Compound & System & Functional & Remark & Result \\
\hline
gaseous B(CH2tBu)Cl2 & name: dichloro(neopentyl)borane & PBE0-D3(BJ)//ωB97X-D3(BJ) & - & first vertical ionization energy 10.31 eV; adiabatic ionization energy 9.62 eV \\
gaseous PbCl & name: lead monochloride & PBE0-D3(BJ)//ωB97X-D3(BJ) & not checked against measurements & first vertical ionization energy 7.51 eV; adiabatic ionization energy 7.44 eV; vertical first electron affinity 1.10 eV; adiabatic electron affinity (EA_a) 1.25 eV; vertical detachment energy (VDE) of the anion 1.32 eV \\
gaseous V(NH2)3 & name: triamidovanadium & r²SCAN-D4//ωB97X-D3(BJ) & not checked against measurements & first vertical ionization energy 7.25 eV; adiabatic ionization energy 6.61 eV; adiabatic electron affinity (EA_a) 0.30 eV; vertical detachment energy (VDE) of the anion 0.94 eV \\
gaseous AlCl2(dmp) & name: dichloro(3-dimethylaminopropyl)aluminium & PBE0-D3(BJ)//ωB97X-D3(BJ) & not checked against measurements & first vertical ionization energy 9.21 eV; adiabatic ionization energy 8.21 eV \\
gaseous i-C3F7 & name: heptafluoroisopropyl radical & B2GP-PLYP-D3(BJ)//ωB97X-D3(BJ) & not checked against measurements & first vertical ionization energy 10.91 eV; vertical first electron affinity 1.53 eV; vertical detachment energy (VDE) of the anion 3.32 eV \\
gaseous SiCl(OH) & name: chloro(hydroxo)silicon & CCSD(T)//ωB97X-D3(BJ) & not checked against measurements & first vertical ionization energy 10.15 eV; adiabatic ionization energy 9.44 eV; vertical first electron affinity 0.13 eV; adiabatic electron affinity (EA_a) 0.41 eV; vertical detachment energy (VDE) of the anion 0.68 eV \\
gaseous ZrF2Cl & name: chlorodifluorozirconium & ωB97M-V//ωB97X-D3(BJ) & - & first vertical ionization energy 8.15 eV \\
gaseous Pd(OH) & name: hydroxopalladium & r²SCAN-D4//ωB97X-D3(BJ) & not checked against measurements & first vertical ionization energy 8.83 eV; adiabatic ionization energy 8.75 eV; vertical first electron affinity 1.40 eV; adiabatic electron affinity (EA_a) 1.43 eV; vertical detachment energy (VDE) of the anion 1.47 eV \\
gaseous TiCl3(OtBu) & name: (tert-butoxo)trichlorotitanium & PBE0-D3(BJ)//ωB97X-D3(BJ) & not checked against measurements & first vertical ionization energy 10.47 eV; vertical first electron affinity 1.40 eV; adiabatic electron affinity (EA_a) 2.10 eV; vertical detachment energy (VDE) of the anion 2.68 eV \\
gaseous PtCl & name: platinum monochloride & r²SCAN-D4//ωB97X-D3(BJ) & not checked against measurements & first vertical ionization energy 9.45 eV \\
gaseous InH(OMe)2 & name: hydridodimethoxoindium & CCSD(T)//ωB97X-D3(BJ) & not checked against measurements & first vertical ionization energy 9.76 eV; adiabatic ionization energy (rearranged cation) 8.32 eV; adiabatic electron affinity (EA_a) 1.00 eV; vertical detachment energy (VDE) of the anion 1.96 eV \\
gaseous GeHCl & name: chlorogermylene & r²SCAN-D4//ωB97X-D3(BJ) & this method's mean absolute error is over its lab check's limit & first vertical ionization energy 9.47 eV \\
gaseous PbI3 & name: lead triiodide & PBE0-D3(BJ)//ωB97X-D3(BJ) & not checked against measurements & first vertical ionization energy 8.42 eV; adiabatic ionization energy (rearranged cation) 7.81 eV; adiabatic electron affinity (EA_a) 4.17 eV \\
gaseous ZrCp & name: (cyclopentadienyl)zirconium & B2GP-PLYP-D3(BJ)//ωB97X-D3(BJ) & not checked against measurements; a ground state's spin is unsure & first vertical ionization energy 5.32 eV; adiabatic ionization energy 5.32 eV; vertical first electron affinity 0.64 eV; adiabatic electron affinity (EA_a) 0.67 eV \\
gaseous SnCl2(OMe2) & name: dichloro(dimethyl ether)tin & ωB97M-V//ωB97X-D3(BJ) & not checked against measurements & first vertical ionization energy 9.26 eV; adiabatic ionization energy 8.73 eV; adiabatic electron affinity for forming the anion as weakly bound fragments 1.10 eV; VDE (fragmented anion, loosely held together) 1.94 eV \\
gaseous Pt(O2CH)2 & name: bis(formato)platinum & ωB97M-V//ωB97X-D3(BJ) & not checked against measurements & first vertical ionization energy 9.60 eV; adiabatic ionization energy 9.43 eV; vertical first electron affinity 0.23 eV; adiabatic electron affinity (rearranged anion) 1.92 eV; vertical detachment energy of the rearranged anion 3.79 eV \\
gaseous Mo(NMe2)2 & name: bis(dimethylamido)molybdenum & r²SCAN-D4//ωB97X-D3(BJ) & not checked against measurements & first vertical ionization energy 6.36 eV; adiabatic ionization energy 5.69 eV; vertical first electron affinity 0.17 eV; adiabatic electron affinity (EA_a) 0.26 eV; vertical detachment energy (VDE) of the anion 0.23 eV \\
gaseous Ir(C2H4)(CO) & name: carbonyl(ethylene)iridium & PBE0-D3(BJ)//ωB97X-D3(BJ) & not checked against measurements & first vertical ionization energy 7.93 eV; adiabatic ionization energy 7.65 eV; vertical first electron affinity 1.03 eV; adiabatic electron affinity (EA_a) 1.66 eV; vertical detachment energy (VDE) of the anion 1.87 eV \\
gaseous SeBr4 & name: selenium tetrabromide & B2GP-PLYP-D3(BJ)//ωB97X-D3(BJ) & not checked against measurements & first vertical ionization energy 9.46 eV; adiabatic ionization energy (rearranged cation) 8.60 eV; vertical first electron affinity 2.47 eV; adiabatic electron affinity (EA_a) 3.76 eV; vertical detachment energy (VDE) of the anion 4.53 eV \\
gaseous SiF3(NMe2) & name: (dimethylamino)trifluorosilane & PBE0-D3(BJ)//ωB97X-D3(BJ) & not checked against measurements & first vertical ionization energy 9.41 eV; adiabatic ionization energy 8.80 eV \\
gaseous Hf(OMe)3 & name: trimethoxohafnium & PBE0-D3(BJ)//ωB97X-D3(BJ) & not checked against measurements & first vertical ionization energy 6.28 eV; adiabatic ionization energy 5.97 eV; vertical first electron affinity 0.24 eV; adiabatic electron affinity (EA_a) 0.29 eV; vertical detachment energy (VDE) of the anion 0.31 eV \\
gaseous In(SiH3)2 & name: bis(silyl)indium & PBE0-D3(BJ)//ωB97X-D3(BJ) & not checked against measurements & first vertical ionization energy 6.89 eV; adiabatic ionization energy 6.05 eV; vertical first electron affinity 1.23 eV; adiabatic electron affinity (EA_a) 1.95 eV; vertical detachment energy (VDE) of the anion 2.41 eV \\
gaseous GeCl2(NH2)2 & name: diaminodichlorogermane & B2GP-PLYP-D3(BJ)//ωB97X-D3(BJ) & not checked against measurements & first vertical ionization energy 10.37 eV; adiabatic ionization energy 9.44 eV; adiabatic electron affinity (EA_a) 0.87 eV; vertical detachment energy (VDE) of the anion 2.73 eV \\
gaseous As(OEt)2 & name: diethoxoarsenic & CCSD(T)//ωB97X-D3(BJ) & not checked against measurements & first vertical ionization energy 7.59 eV; adiabatic ionization energy 6.72 eV; vertical first electron affinity 0.67 eV; adiabatic electron affinity (EA_a) 1.02 eV; vertical detachment energy (VDE) of the anion 1.27 eV \\